## Ni2MnGa in I4/mmm, under 15 GPa pressure
TPSS results
net magnetization: 1.0 μB/atom
measured: Ni2MnGa (Fm-3m) at ambient pressure: saturation moment per atom 1.05 μB

## NaHgN3O6 in R3
DFT-PBEsol results
remark: doubtful: two programs disagree under PBEsol
electron effective mass m*: 0.36 mₑ

## BaSrZnBi2 in Cmc2_1
DFT-r2SCAN results
formation energy: -0.9 eV/atom

## CaPdSn in P2_1/c
DFT-PBEsol results
average volume per atom: 23 Å^3/atom

## Cd6S4SeTe in P3m1
PET-OMat-S (machine-learned potential) results
stiffness matrix element C44: 13.50 GPa
isotropic Poisson ratio (VRH): 0.352
polycrystalline longitudinal elastic wave velocity vl: 3.716 km s⁻¹
polycrystalline transverse sound velocity: 1.778 km s⁻¹
elastic Debye temperature θD: 195.2 K

## Fe5Si7 in I4mm
PBEsol+DMFT results
maximum dynamically screened moment of a d shell in the paramagnetic state: 0.347 μ_B
largest instantaneous d-electron local moment: 1.665 μ_B
m*/m_band: 1.452

## KAgF2 in Pmma
DFT-r2SCAN results
electron effective mass m*: 0.48 mₑ

## Ta5WMn4 in P4/mmm
SevenNet-l3i5 (machine-learned potential) results
VRH shear modulus G: 36.18 GPa
E_VRH: 103.7 GPa
stiffness matrix element C11: 309.0 GPa
stiffness matrix element C12: 215.5 GPa
stiffness matrix element C13: 241.5 GPa
stiffness matrix element C33: 321.4 GPa

## CoNi7B4 in Cmm2
DFT-PBEsol results
formation energy: -0.3 eV/atom

## IrCo6Pt5 in Cmmm
HSE12 results
density of states within about 0.4 eV of the Fermi energy: 0.318 states/eV per atom
spin polarization near the Fermi level: -31.35 %
maximum local spin moment: 2.554 μ_B

## CdZnSSe in P63mc
DFT-HSE06 results
remark: doubtful: two programs disagree under PBEsol
c: 13.39 Å

## Y2V2O7 in Fd-3m
DFT-r2SCAN results
remark: doubtful
density of states within about 0.4 eV of the Fermi energy: 0.466 states/eV per atom